| Formula | Space group | System | Theory | Remark | Highest zone-center phonon [cm⁻¹] |
|---|---|---|---|---|---|
| Mg₃ZnO₄ | Pm-3m, #221 | biaxial ε_∥ = +1%, (001) plane | PBE | without LO-TO splitting | 515 |
| Bi2SbS3 | P-3m1 | - | PBEsol | without LO-TO splitting | 218 |
| Sn₃Si₅ | Pmm2, #25 | - | GFN1-xTB (tight binding) | without LO-TO splitting | 470 |
| AuAg₂Sn | P-6m2, #187 | - | SevenNet-l3i5 (machine-learned potential) | without LO-TO splitting | 175 |
| PbSe | - | 2D sheet | PBEsol | without LO-TO splitting | 171 |
| Tm | P6₃/mmc, #194 | - | PET-OMat-S (machine-learned potential) | without LO-TO splitting | 114 |
| Ba₂ZrRuO₆ | Fm-3m, #225 | - | MACE-MPA-0 (machine-learned potential) | without LO-TO splitting | 728 |
| GaAlPSb | R3m, #160 | biaxial ε_∥ = -3%, (10-10) plane | PBEsol | without LO-TO splitting | 400 |
| Pb₂HfZrO₆ | I4/m, #87 | - | SevenNet-0 (machine-learned potential) | without LO-TO splitting | 767 |
| CdYPd | P-62m, #189 | - | SevenNet-0 (machine-learned potential) | without LO-TO splitting | 134 |
| Ga2BP3 | Cc | - | PET-OMAD-S (machine-learned potential) | without LO-TO splitting | 670 |
| KLaRu2O6 | Amm2 | +3.6% biaxial strain in the (001) plane, other dimensions held | PBEsol | without LO-TO splitting | 648 |